r²SCAN+rVV10 predicts that the (001) surface of NiBaSi in #64 (slab thickness = 3.8 Å) has an ionization potential of 4.39 eV.

hybrid DFT (HSE06) predicts that germanium incorporated on the carbon sublattice (GeC) (site 3 of 3) in Ti$_{8}$C$_{5}$ in #166 (on 1 of 10 sublattice sites) (remark: doubtful: the average over energy may be far from the value at the Fermi level itself, and can even change the other way) has a density of states N(E) averaged over approximately E$_{F}$ ± 0.4 eV of 0.352 states/eV per atom.

DFT (PBEsol) gives Ag substituting for Al in rhombohedral BiAlO3 in R3c (1 in 8) a net spin magnetic moment per cell of 2 μB and a maximum spin magnetic moment on a single atom of 0.731 μB.

hybrid DFT (HSE06) gives lithium incorporated on the gold sublattice (LiAu) in delta-SnAu (on 1 of 16 sublattice sites) (remark: doubtful: it includes the strain energy of another functional's geometry) a substitutional energy of -0.41 eV.

hybrid DFT (HSE06) predicts that Al$_{2}$CuAg$_{3}$ in #99 has a density of states N(E) averaged over approximately E$_{F}$ ± 0.2 eV of 0.196 states/eV per atom.

DD-RSH-CAM gives arsenic incorporated on the phosphorus sublattice (AsP) (site 2 of 4) in SrP$_{3}$ in #12 (on 1 of 24 sublattice sites) a calculated largest spacing between adjacent energy levels near the Fermi level of 0.927 eV and a calculated energy gap between occupied and unoccupied states of 0.927 eV.

hybrid DFT (HSE06) gives the (100) surface of SrYSe2F in P4/nmm (8.1 Å film) an ionization potential of 5.05 eV.

DFT (r2SCAN) predicts that lithium incorporated on the palladium sublattice (LiPd) in MnP-type PdSi (on 1 of 16 sublattice sites) has a lattice parameter a of 5.596 Å, a unit cell dimension b of 3.390 Å, a lattice parameter c of 6.199 Å, a mean dopant–neighbour distance over the 10 closest atoms of 2.646 Å and a relative change in volume per atom of -0.393 %.